crystal	system	theory	remark	result
gas-phase reaction Se(NMe2)2 + NH3 → Se(NH2)(NMe2) + HNMe2	-	ωB97M(2)//PBE0-D3(BJ)	not checked against measurements	reaction enthalpy at 298 K 18.0 kJ mol⁻¹
gas-phase abstraction Ir(acac)(CO)2 + NH2 → Ir(CH3C(O)CHC(CH2)O)(CO)2 + NH3	acac: acetylacetonate	r²SCAN-D4//ωB97X-D3(BJ)	the same calculation in ωB97M-V missed its lab check on transition metals' reaction enthalpies	enthalpy of reaction at 298 K -59.6 kJ mol⁻¹
the gas-phase reaction CF3C(O)CCOH → OHCCCO + CF3	-	PBE0-D3(BJ)	not checked against measurements	reaction enthalpy at 298 K 275.5 kJ mol⁻¹; molar reaction entropy at 298 K, 1 bar 182 J/(mol K)
gas-phase reaction Sn(OiPr)4 → SnH(OiPr)3 + Me2CO	-	ωB97M(2)//PBE0-D3(BJ)	not checked against measurements	reaction enthalpy at 298 K 82.0 kJ mol⁻¹
gas-phase reaction B(OtBu)3 + NH3 → B(NH2)(OtBu)2 + tBuOH	-	r²SCAN-D4//PBE0-D3(BJ)	not checked against measurements	reaction enthalpy at 298 K 39.6 kJ mol⁻¹
gas-phase reaction GeH3(OiPr) → GeH4 + Me2CO	-	PBE0-D3(BJ)	not checked against measurements	reaction enthalpy at 298 K 65.7 kJ mol⁻¹; ΔS of reaction at T = 298 K and p = 1 bar 145 J/(mol K)
gas-phase oxidative addition of H₂O to IrCl(CO)₃ to form IrH(OH)Cl(CO)₃	-	PW6B95-D3(BJ)//ωB97X-D3(BJ)	the same calculation in ωB97M-V missed its lab check on transition metals' reaction enthalpies	enthalpy of reaction at 298 K 65.6 kJ mol⁻¹
gas-phase reaction Cd(OEt)2 → Cd(OH)(OEt) + C2H4	-	ωB97M-V//PBE0-D3(BJ)	not checked against measurements	reaction enthalpy at 298 K 50.8 kJ mol⁻¹; free energy change ΔG for the reaction at 298 K, 1 bar 1 kJ mol⁻¹; free energy change ΔG for the reaction at 500 K, 1 bar -35 kJ mol⁻¹; free energy change ΔG for the reaction at 700 K, 1 bar -71 kJ mol⁻¹
the gas-phase reaction Al(CH3CH(CH3)O)(CH3)2 + cyclo[OSiH2OSiH2] → Al(OSiH2OSiH2CH3)(CH3CH(CH3)O)(CH3)	second reactant: a molecular model of a siloxane ring of two Si; surface modeled: silica	ωB97M-V//ωB97X-D3(BJ)	not checked against measurements; the new group bends back onto the metal, which a surface may not allow	enthalpy of reaction at 298 K -194.5 kJ mol⁻¹; ΔG_rxn (100 °C, 1 bar) -126.3 kJ mol⁻¹; ΔG_rxn (200 °C, 1 bar) -107.6 kJ mol⁻¹; ΔG_rxn (300 °C, 1 bar) -88.9 kJ mol⁻¹; ΔG_rxn (400 °C, 1 bar) -70.2 kJ mol⁻¹
gas-phase reaction CH3CHCHN(CH3)CH3 → CH3CHCHNCH3 + CH3	-	CCSD(T)//PBE0-D3(BJ)	-	reaction enthalpy at 298 K 273.7 kJ mol⁻¹
abstraction reaction SiH₃N(CH₃)₂ + Cl → SiH₃N(CH₂)(CH₃) + HCl in the gas phase	-	PW6B95-D3(BJ)//ωB97X-D3(BJ)	-	enthalpy of reaction at 298 K -52.3 kJ mol⁻¹
the gas-phase reaction Ti(N(CH3)2)2Cl2 → TiH(N(CH3)2)Cl2 + CH3NCH2	-	PBE0-D3(BJ)	not checked against measurements	reaction enthalpy at 298 K 232.6 kJ mol⁻¹; molar reaction entropy at 298 K, 1 bar 171 J/(mol K)
gas-phase protolysis Ru(EtCp)(dmpd) + CH3OH → Ru(CH3O)(dmpd) + EtCpH	EtCpH: 1-ethylcyclopentadiene, dmpd: 2,4-dimethylpentadienyl	ωB97M-V//ωB97X-D3(BJ)	this method missed its lab check on transition metals' reaction enthalpies	enthalpy of reaction at 298 K 218.4 kJ mol⁻¹; ΔG_rxn (100 °C, 1 bar) 203.9 kJ mol⁻¹; ΔG_rxn (200 °C, 1 bar) 200.5 kJ mol⁻¹; ΔG_rxn (300 °C, 1 bar) 197.3 kJ mol⁻¹; ΔG_rxn (400 °C, 1 bar) 194.2 kJ mol⁻¹
gas-phase reaction Al(N(CH3)2)2(hfac) → Al(N(CH3)2)2 + hfac	hfac: hexafluoroacetylacetonate	rev-vdW-DF2//PBE0-D3(BJ)	not checked against measurements	reaction enthalpy at 298 K 550.3 kJ mol⁻¹
the gas-phase reaction Al(C2H5)2(EtCp) → Al(EtCp) + CH3CH2CH2CH3	-	PBE0-D3(BJ)	not checked against measurements	reaction enthalpy at 298 K 22.5 kJ mol⁻¹; molar reaction entropy at 298 K, 1 bar 154 J/(mol K)
gas-phase reaction Si(OiPr)4 + HF → SiF(OiPr)3 + iPrOH	-	CCSD(T)//PBE0-D3(BJ)	not checked against measurements	reaction enthalpy at 298 K -28.7 kJ mol⁻¹
abstraction reaction TiCl₄ + H → TiCl₃ + HCl in the gas phase	-	PBE0-D3(BJ)//ωB97X-D3(BJ)	the same calculation in ωB97M-V missed its lab check on transition metals' reaction enthalpies	enthalpy of reaction at 298 K -58.0 kJ mol⁻¹
vapor-phase ligand metathesis of Zn(CH₃)₂ with SiH₂Cl₂ giving Zn(CH₃)Cl and SiH₂ClCH₃	-	PW6B95-D3(BJ)//ωB97X-D3(BJ)	not checked against measurements	enthalpy of reaction at 298 K -71.2 kJ mol⁻¹
gas-phase reaction ZnH(NEt2) → Zn + HNEt2	-	ωB97M-V//PBE0-D3(BJ)	not checked against measurements	reaction enthalpy at 298 K 1.7 kJ mol⁻¹; free energy change ΔG for the reaction at 298 K, 1 bar -33 kJ mol⁻¹; free energy change ΔG for the reaction at 500 K, 1 bar -57 kJ mol⁻¹; free energy change ΔG for the reaction at 700 K, 1 bar -81 kJ mol⁻¹
gas-phase reaction Al(Me-amd)Cl2 → Al(CH3)Cl2 + CH3NCNCH3	Me-amd: N,N'-dimethylacetamidinate	r²SCAN-D4//PBE0-D3(BJ)	not checked against measurements	reaction enthalpy at 298 K 275.5 kJ mol⁻¹
gas-phase reaction Si2H6 + H2O → SiH3(OH) + SiH4	-	CCSD(T)//PBE0-D3(BJ)	not checked against measurements	reaction enthalpy at 298 K -84.4 kJ mol⁻¹
gas-phase ligand exchange Cu(P(CH3)3)(acac) + AlH3 → CuH(P(CH3)3) + AlH2(acac)	acac: acetylacetonate	ωB97M-V//ωB97X-D3(BJ)	not checked against measurements	enthalpy of reaction at 298 K -138.4 kJ mol⁻¹; ΔG_rxn (100 °C, 1 bar) -135.8 kJ mol⁻¹; ΔG_rxn (200 °C, 1 bar) -136.0 kJ mol⁻¹; ΔG_rxn (300 °C, 1 bar) -136.4 kJ mol⁻¹; ΔG_rxn (400 °C, 1 bar) -136.9 kJ mol⁻¹
gas-phase reaction Si(CH3)3(OC(CF3)(CHC(CF3)(O))) → Si(CH3)(OC(CF3)(CHC(CF3)(O))) + C2H6	-	ωB97M(2)//PBE0-D3(BJ)	not checked against measurements; a ground state's spin is unsure	reaction enthalpy at 298 K 174.8 kJ mol⁻¹
gas-phase oxidative addition Rh(MeCp) + NH3 → RhH(MeCp)(NH2)	-	PBE0-D3(BJ)//ωB97X-D3(BJ)	the same calculation in ωB97M-V missed its lab check on transition metals' reaction enthalpies	enthalpy of reaction at 298 K -125.3 kJ mol⁻¹